{"formula": "rubidium thallium indium chloride RbTl2InCl6", "sg": "R-3", "xc": "r2SCAN+rVV10", "occupied In 5s band center relative to the valence band maximum [eV]": -6.27, "n(In 5p) per atom summed over filled states": 1.4, "n(Cl 3p) per atom summed over filled states": 5.5, "occupied Cl 3p band center relative to the valence band maximum [eV]": -1.49}
{"formula": "Ba3Ag4Au2 intermetallic", "sg": "C2/m", "xc": "DFT (r2SCAN)", "first-neighbor distance r(Ag–Ag) [Å]": 2.77, "nearest-neighbour Ag–Au distance [Å]": 2.80, "nearest-neighbour Ba–Au distance [Å]": 3.51}
{"formula": "BaLaAuTe2Se", "sg": "Cmcm", "xc": "r2SCAN+rVV10", "Bader partial charge averaged over Ba sites [e]": 1.43, "Bader partial charge averaged over La sites [e]": 1.76, "Bader partial charge averaged over Au sites [e]": -0.33, "Bader partial charge averaged over Te sites [e]": -0.94, "Bader partial charge averaged over Se sites [e]": -0.97}
{"formula": "strontium nickel arsenide SrNiAs2", "sg": "Cmcm", "xc": "DFT (r2SCAN)", "unscreened Drude ħω_p [eV]": 3.79, "lowest principal unscreened plasma frequency [eV]": 2.26, "energy of the lowest-lying plasmon [eV]": 15.21, "localized surface plasmon resonance quality factor −ε1/ε2 at 633 nm": 0.07, "total solar absorptance of an opaque surface [%]": 45, "T_vis of a 10 nm film [%]": 37}
{"formula": "Zr5Ga3 intermetallic", "sg": "P6_3/mcm", "xc": "DFT (r2SCAN)", "E_f [eV/atom]": -0.58}
{"formula": "Fe3Pd2Pt2 intermetallic", "sg": "C2/m", "xc": "DFT (r2SCAN)", "Pd-site Vzz [×10²¹ V/m²]": 3.04, "EFG asymmetry (Pd)": 0.89, "Pd quadrupolar coupling constant CQ (absolute value) [MHz]": 48.5, "highest Pd NQR frequency [MHz]": 13.1}
{"formula": "C5H7N2O3PZn", "sg": "P2_1/c", "xc": "r2SCAN+rVV10", "elastic stiffness C11 [GPa]": 28.0, "elastic stiffness C12 [GPa]": 14.3, "elastic stiffness C13 [GPa]": 12.9, "elastic stiffness C22 [GPa]": 26.9, "elastic stiffness C23 [GPa]": 13.6, "elastic stiffness C33 [GPa]": 34.7}
{"formula": "cesium iron fluoride Cs4Fe3F10", "sg": "Cmce", "xc": "r2SCAN+U", "nearest-neighbour Fe–F distance [Å]": 1.94, "nearest-neighbour Cs–F distance [Å]": 2.95}
{"formula": "NiPt2 intermetallic", "sg": "Pnma", "xc": "DFT (r2SCAN)", "volume magnetization μ0M [T]": 0.45, "spin polarisation at the Fermi level [%]": -37}
{"formula": "Ni7Sn2SiP2", "sg": "I4/mmm", "xc": "hybrid DFT (HSE06)", "calculated VBM–CBM gap [eV]": 0.00}
{"formula": "lanthanum yttrium oxide La2Y2O", "sg": "P4/mmm", "xc": "r2SCAN+rVV10", "La-site Vzz [×10²¹ V/m²]": -15.5, "EFG asymmetry (La)": 0.17, "La quadrupolar coupling constant CQ (absolute value) [MHz]": 77.1, "highest La NQR frequency [MHz]": 16.5, "O-site Vzz [×10²¹ V/m²]": -2.42, "EFG asymmetry (O)": 0.00}
{"formula": "chalcopyrite BeGeAs2", "xc": "DFT (r2SCAN)", "electron eff. mass (ab plane) [m_0]": 0.31, "me*[001] [m_0]": 0.61}
{"formula": "ScZr3Ni2 intermetallic", "sg": "Pmc2_1", "xc": "DFT (r2SCAN)", "hyperbolic window width [eV]": 0.00, "mean imaginary part of the interband dielectric function from 800 to 2500 nm": 44}
{"formula": "Zr2CSb", "sg": "R-3m", "xc": "DFT (r2SCAN)", "D(EF) with spin-orbit interaction [per eV per atom]": 0.51}
{"formula": "lanthanum copper sulfide La3Cu2S6", "sg": "I4/mmm", "xc": "DFT (r2SCAN)", "imaginary part of the interband dielectric function at 3 eV": 5.7, "imaginary part of the interband dielectric function at 5 eV": 11}
{"formula": "AgAuF5", "sg": "P-1", "xc": "DFT (r2SCAN)", "elastic stiffness C24 [GPa]": 1.3, "elastic stiffness C25 [GPa]": -1.4, "elastic stiffness C26 [GPa]": 3.0, "elastic stiffness C34 [GPa]": 2.5, "elastic stiffness C35 [GPa]": -12.6, "elastic stiffness C36 [GPa]": -0.7}
{"formula": "MnCu4Sn intermetallic", "sg": "F-43m", "xc": "DFT (r2SCAN)", "volume dependence of the magnetic moment, ∂ln m/∂ln V": 0.27, "bulk modulus (K) [GPa]": 126}
{"formula": "Cd2P3Cl", "sg": "C2/c", "xc": "r2SCAN shifted to the HSE06 gap", "calculated onset–gap separation (E_onset − E_gap) [eV]": 0.63, "lowest photon energy with direct absorption coefficient α_dir ≥ 10 μm⁻¹ [eV]": 2.99, "optical absorption coefficient for vertical transitions at a wavelength of 589 nm [per μm]": 0.00, "ideal solar cell efficiency for a 0.5 μm thick absorber with direct absorption only [%]": 9.2}
{"formula": "barium strontium gold oxide BaSrAuO3", "sg": "C2/m", "xc": "DFT (r2SCAN)", "elastic stiffness C11 [GPa]": 212, "elastic stiffness C12 [GPa]": 75.9, "elastic stiffness C13 [GPa]": 64.0, "elastic stiffness C22 [GPa]": 190, "elastic stiffness C23 [GPa]": 33.5, "elastic stiffness C33 [GPa]": 119}
{"formula": "Sr4P2Te", "sg": "Fd-3m", "xc": "r2SCAN+rVV10", "n(P 3p) per atom summed over filled states": 5.0, "occupied P 3p band center relative to the valence band maximum [eV]": -0.49, "n(Te 5s) per atom summed over filled states": 1.8, "occupied Te 5s band center relative to the valence band maximum [eV]": -9.83, "n(Te 5p) per atom summed over filled states": 5.4, "occupied Te 5p band center relative to the valence band maximum [eV]": -1.44}
{"formula": "C12H21NO2", "sg": "Cc", "xc": "r2SCAN+rVV10", "CBM effective mass [m_0]": 3.00}
{"formula": "fcc lithium", "xc": "DFT (r2SCAN)", "⟨V_Bader⟩(Li) [Å³]": 5.0}
{"formula": "TaPd2Au intermetallic", "sg": "Pmmm", "xc": "DFT (r2SCAN)", "Pd quadrupolar coupling constant CQ (absolute value) [MHz]": 95.9, "highest Pd NQR frequency [MHz]": 27.7}
{"formula": "Hf4GaC2Bi", "sg": "P-6m2", "xc": "DFT (r2SCAN)", "ħω_p [eV]": 4.43, "√⟨v_F²⟩ [×10⁵ m/s]": 7.01, "λ × ρ0 [×10⁻¹⁶ Ω m²]": 18.4, "plasma frequency along the direction where it is lowest [eV]": 1.82, "ħω_p (max) [eV]": 5.27, "resistivity × MFP along the best axis [×10⁻¹⁶ Ω m²]": 13.2}
{"formula": "Cs2Tl2MnCl6", "sg": "C2/m", "xc": "r2SCAN+U+rVV10", "me* (11° from [101]) [m_0]": 0.64, "electron effective mass me* along the b direction [m_0]": 0.72, "effective mass of electrons in the [10−1] direction [m_0]": 1.8}
{"formula": "ytterbium gallium hydride YbGa2H2", "sg": "P-3m1", "xc": "DFT (r2SCAN)", "calculated VBM–CBM gap [eV]": 0.00}
{"formula": "hafnium platinum gallium antimonide Hf2Pt2GaSb", "sg": "I-42d", "xc": "DFT (r2SCAN)", "hull distance [meV/atom]": 0.0, "E_coh per atom [eV/atom]": 5.99, "density [g/cc]": 12.73, "heat of formation with spin-orbit effects included [eV/atom]": -1.076}
{"formula": "Sr2MnRh4Ge3", "sg": "P-4m2", "xc": "DFT (r2SCAN)", "Mn quadrupolar coupling constant CQ (absolute value) [MHz]": 16.3, "highest Mn NQR frequency [MHz]": 4.88}
{"formula": "langasite-type Ba3Zn3(TeO6)(PO4)2", "xc": "DFT (r2SCAN)", "Ba-site Vzz [×10²¹ V/m²]": 4.93, "EFG asymmetry (Ba)": 0.78, "Ba quadrupolar coupling constant CQ (absolute value) [MHz]": 28.1, "highest Ba NQR frequency [MHz]": 15.4, "Zn-site Vzz [×10²¹ V/m²]": -9.27, "EFG asymmetry (Zn)": 0.16}
{"formula": "copper manganese tungsten selenide Cu6MnWSe8", "sg": "P-4m2", "xc": "DFT (r2SCAN)", "D(EF) with spin-orbit interaction [per eV per atom]": 0.23}
{"formula": "C13H13N3O4", "sg": "Pc", "xc": "r2SCAN+rVV10", "elastic stiffness C46 [GPa]": 1.1}
{"formula": "yttrium iron silicide YFeSi3", "sg": "Cmmm", "xc": "DFT (r2SCAN)", "largest magnetic moment from the spin density integrated over an atomic sphere [μ_B]": 1.33}